BaZnCu2P2 (P-3m1) by DFT (r2SCAN) → E_f -0.50 eV per atom
WTa3 (Cmmm, No. 65) by rev-vdW-DF2 → theoretical E_g 0.00 eV
Cs4BeP2 (R-3m, No. 166) by BEEF-vdW → theoretical E_g 0.87 eV
Cd5SnS5Te (P3m1, No. 156) by optB88-vdW → V/N 23.6 Å³ per atom
In5GaAs3Bi3 (P3m1, No. 156) by DFT (r2SCAN) (remark: doubtful; metallic, and in good metals electrons carry most of the heat; the lattice part leaves out scattering by electrons, so may be too high) → lattice thermal conductivity (κ_xx + κ_yy + κ_zz)/3 at 300 K 1.671 W/m·K, lattice contribution to the thermal conductivity normal to the c axis at 300 K 2.020 W/m·K, average lattice thermal conductivity of the isotopically pure crystal at 300 K 1.672 W/m·K
In2B2P3Sb (R3m, No. 160) by DFT (PBEsol) (remark: without LO-TO splitting) → maximum zone-center phonon frequency (no LO-TO splitting) 731 cm^-1
MgCdZnO3 (R3m) by DFT (PBEsol) (remark: doubtful) → mean clamped-ion dielectric constant 5.171, directionally averaged long-wavelength refractive index 2.274
Al4N2PSb (Pm, No. 6), +1% [001] uniaxial strain by SevenNet-0 (machine-learned potential) → energy difference ΔE with respect to the unstrained lattice 0.447 meV per atom, σ_uniaxial (tensile > 0) 0.852 GPa
Al3PAs2 (Cmc21, No. 36) by GFN1-xTB (tight binding) → G_VRH 31.69 GPa, E_Hill 82.31 GPa, Hill-averaged Poisson ratio 0.299, empirical Vickers hardness estimate 4.785 GPa, speed of sound (longitudinal, polycrystalline) 5.724 km/s, transverse sound velocity v_t of the polycrystalline aggregate 3.066 km/s
TiCuAl2 (R3m, No. 160) by hybrid DFT (HSE06) → theoretical E_g 0.00 eV
L12-ordered Ni3Co by DFT (r2SCAN) → V/N 10.6 Å³ per atom
wurtzite beryllium monoxide (P63mc, No. 186), under biaxial strain of +1% in the (10-10) plane by rMS-RPBEl → theoretical min. direct gap 7.621 eV; vs observed: unstrained BeO (P63mc): band gap = 10.6 eV